First-principles data

[r2SCAN+U fit to orders] triclinic NbVF6 (space group P-1, #2): spin-wave stiffness D from energy mapping = 34 meV Å²
[r2SCAN] KSnF5 (space group P4/mmm): cell volume per atom = 18.2 Å³ per atom
[r2SCAN+U] orthorhombic LiNiVO4 (space group Imma, #74): maximum atomic magnetic moment μ_max = 1.68 Bohr magnetons, Js = 0.00 T, energy of the lowest non-ferromagnetic order relative to the ferromagnetic state = -2 meV per magnetic atom
[PBEsol] triclinic LiBe3BO5 (space group P1, #1): magnetic moment per atom = 0.00 μ_B/atom
[r2SCAN+U+rVV10] Na2CrCl4 (space group C2/c): heat of formation = -1.72 eV atom⁻¹
[r2SCAN+U fit to orders] rutile CoF2: spin-wave bandwidth from exchange constants fitted to magnetic orderings = 8 meV, Weiss constant from a fit to ordered spin states = -55 K, spin-wave velocity (total-energy mapping) = 2.6 km/s, Néel temperature in the mean-field approximation from a fit to the energies of magnetic configurations = 40 K [measured: Curie-Weiss temperature -52.7 K (rutile, magnetic susceptibility)]
[r2SCAN] orthorhombic Sc2Al3Si (space group Amm2, #38): magnetic moment per atom = 0.00 μ_B/atom
[r2SCAN] hexagonal Ba6ZnN3 (space group P63/m, #176): mass density = 4.64 g cm⁻³, energy above the lowest-energy combination of other phases = 77 meV/atom, E_coh = 3.28 eV atom⁻¹, DOS at EF = 0.39 per eV per atom